MoVTe₄ (Cm)
functional: HISS+SOC
theoretical band gap: 0.00 eV

CuIrS₂ (P2₁/m)
functional: HSE06
theoretical band gap: 1.94 eV

MgSc₂Se (R3̄m), (112̄0) surface plane, 3.6-Å-thick slab
functional: vdW-DF2
theoretical band gap: 0.00 eV

CaRhGa₃ (I4mm), (100) surface plane, 8.4-Å-thick slab
functional: HSE06
theoretical band gap: 0.00 eV

Pt2AgB (R3m), (11-20) surface, 6.0 Å film
functional: r2SCAN
theoretical band gap: 0.00 eV

Ir₄Ni (R3̄m), (101̄1) surface plane, 7.0-Å-thick slab
functional: HSE06
theoretical band gap: 0.00 eV

CoPt₂Ni (R3̄m), (112̄0) surface plane, 5.3-Å-thick slab
functional: PBEsol
theoretical band gap: 0.00 eV

Ag₃Cu₂ (P4/mmm)
functional: r2SCAN
theoretical band gap: 0.00 eV

Ba2SrCaTi4O12 (I4mm)
functional: PBEsol
theoretical band gap: 1.79 eV

Ag₃ZnIn₈ (Pm3̄m), (111) surface plane, 7.5-Å-thick slab
functional: HSE06
theoretical band gap: 0.00 eV

ordered ScOCl₀.₅Br₀.₅ (Pmm2), two-dimensional crystal, layer count 1
functional: HSE06+D3
theoretical band gap: 4.88 eV

ordered Cs₀.₆Rb₀.₄I, film with its surfaces parallel to the (100) planes, roughly 8 Å in thickness, corresponding to a {211} face of the cubic parent
functional: HSE06
theoretical band gap: 3.59 eV